Simulation summary

vacancy-compensated Mg-doped Hf0.5Zr0.5O2 in the antipolar Pbca structure, 3.12% Mg on cation sites, 1.56% V_O on O sites, no applied stress, one SQS realization with cell contents Zr16Hf15MgO63 | r²SCAN (remark: not checked against measurements) | theoretical band gap (counting any defect levels) 4.3 eV
Si(100)-(2×1), with one Cl on each dimer atom, reaction Cl* + SiH3Me → H* + SiH2MeCl (SiH3Me = methylsilane), 1.18 nm² cell | HSE06-D3(BJ)//r2SCAN+rVV10 (remark: not checked against measurements) | reaction energy with the products still adsorbed, referenced to the separated reactants -0.17 eV | reaction energy from the separated reactants to the separated products -0.08 eV
step with initial state cyclo[C(C(CH2)(CH3))CHCHC(CH2)CHCH]* and final state cyclo[C(C(CH)(CH3))CHCHC(CH2)CHCH]* + H* on Ru (0001) | rev-vdW-DF2 (remark: this method missed its lab check) | reaction barrier measured from the adsorbed reactant 0.50 eV
the reaction 2 CoCp2(g) + 9 AlH3(N(CH3)3)(g) → Co2Al9(s) + 9 N(CH3)3(g) + 10 C2H4(g) + 7/2 H2(g) | rev-vdW-DF2 (remark: this method missed its lab check, putting depositions too far uphill) | reaction energy without zero-point or thermal corrections -4.75 eV | Gibbs free energy change at 200 °C for gaseous reactants and products each at 1 bar -11.50 eV | Gibbs free energy change at 300 °C for gaseous reactants and products each at 1 bar -13.09 eV | Gibbs free energy change at 400 °C for gaseous reactants and products each at 1 bar -14.66 eV